Calculated properties

1. trigonal Bi2CaO6 (P-31m), -1% biaxial strain in the (10-10) plane: HSE06 hybrid DFT calculated energy band gap 2.78 eV
2. Au3TaSe4 (P-43m): CAM-B3LYP calculated energy band gap 3.76 eV
3. tetragonal VY2AsO8 (I-4): HSE06 hybrid DFT calculated energy band gap 4.62 eV
4. triclinic Sb2S7 (P-1), -3% biaxial strain in the (001) plane: LAK calculated energy band gap 1.47 eV
5. orthorhombic ScOBr (scandium oxybromide) (Pmmn): DSH calculated energy band gap 6.45 eV
6. tetragonal ZnCdMg2Se4 (I-42m): DFT-LDA calculated energy band gap 1.70 eV
7. TiS3 (P21/m): r²SCAN+D3(BJ) calculated energy band gap 0.52 eV; vs experiment: band gap 1.3 eV
8. tetragonal Cd4MgO5 (I4/m), -2% uniaxial strain along [100]: HSE06 hybrid DFT calculated energy band gap 1.31 eV
9. monoclinic WSnSe4 (C2/m): HSE06 hybrid DFT calculated energy band gap 0.00 eV
10. MgCl2 (magnesium dichloride), two-dimensional (2D) nanosheet, +1% biaxial strain in its plane: GW (G0W0@r²SCAN) (remark: doubtful) calculated energy band gap 10.02 eV
11. rhombohedral ZnCd4S5 (R3m): HSE06 hybrid DFT calculated energy band gap 2.22 eV
12. CsPo (Pbam), +2% biaxial strain in the (001) plane: optB88-vdW calculated energy band gap 0.56 eV
13. orthorhombic C2N2Te (Cmce), at 1.5 GPa: PBE0-1/3 calculated energy band gap 5.44 eV
14. triclinic AlScCs2C4O12 (P-1): HSE06 hybrid DFT calculated energy band gap 6.05 eV
15. monoclinic Ga3Al3Ag8 (Pm), Pm order with 58% unlike pairs: rMS-RPBEl calculated energy band gap 0.00 eV
16. cubic MnUBa2S6 (Fm-3m), +1% uniaxial strain along [110]: r2SCAN meta-GGA calculated energy band gap 0.47 eV